orthorhombic YZrO2N (space group Pna2_1)
functional: DFT-HSE06
computed band gap Eg: 4.25 eV

pyrite rhenium dinitride
functional: DFT-HSE06
computed band gap Eg: 0.97 eV

monoclinic Co3ZrO5 (space group Cm)
functional: r2SCAN+U
density: 5.77 g/cc
energy above the convex hull of competing phases: 112 meV atom⁻¹

inverse perovskite Ba3SiO
functional: DFT-r2SCAN
compression modulus: 41 GPa

orthorhombic La3Si3Sb (space group Cmcm)
functional: DFT-r2SCAN
cell volume per atom: 27.1 Å^3/atom

TiTcO4 (space group Cmmm)
functional: DFT-r2SCAN
ΔEf: -2.48 eV per atom

orthorhombic Sr9LaNi5O20 (space group Cmmm)
functional: DFT-r2SCAN
ΔEf: -2.29 eV per atom

YbFeO3 (space group R3c)
functional: DFT-r2SCAN
largest atom-resolved magnetic moment: 3.73 μB
μ_0M_s: 0.00 T
measured: YbFeO3 (orthoferrite, Pnma): saturation magnetisation 0.0143 T (weak net moment of canted antiferromagnet)